Simulation summary

crystal & system & method & remark & result \\
\hline
interstitial O atom in the vicinity of the a-Al$_2$O$_3$/a-InGaZn$_4$O$_7$ interface & 4.3 Å into the amorphous InGaZn4O7 from interface 1, bonded to 1 Ga + 1 In + 2 Zn at charge 0, bonded to 2 Al + 1 In + 1 Zn at charge -2 & HISS & one site in one model; a metastable level in HSE06; the glass itself may hold the carrier; the defect moves or rebonds away from this site; its depth differs with its charge; the same calculation in HSE06 missed its lab check & 0/-1 CTL referenced to the VBM of amorphous InGaZn$_4$O$_7$ 2.93 eV \\
C substituting for Hf near the a-HfO$_2$/a-InGaZn$_4$O$_7$ interface & d = 1.2 Å from interface 1 into a-HfO$_2$, local coordination 5 × O & r2SCAN & one site in one model; a metastable level in HSE06; includes a wider rearrangement of the stack; the same calculation in HSE06 missed its lab check & +1/0 CTL referenced to the VBM of amorphous InGaZn$_4$O$_7$ 0.13 eV \\